Calculated properties

formula & space group & system & functional & remark & valence band maximum below the vacuum level [eV] \\
\hline
hafnium titanium selenide Hf$_{3}$TiSe$_{8}$ & P2/m & 2D slab, 1 layer & HSEsol & doubtful: this k-mesh is coarse for a metal & 5.91 \\
gallium aluminum arsenide GaAl$_{2}$As$_{3}$ & P6$_{3}$mc & (10$\bar{1}$0) slab, 3.5 Å film & DFT (r2SCAN) & - & 5.78 \\
cesium cadmium bismuth bromide CsCdBiBr$_{6}$ & P312 & (11$\bar{2}$0) slab, 14.5 Å film & hybrid DFT (HSE06) & - & 7.59 \\
double perovskite PtCoLa$_{2}$O$_{6}$(010) & - & 5.8 Å film & hybrid DFT (HSE06) & - & 5.52 \\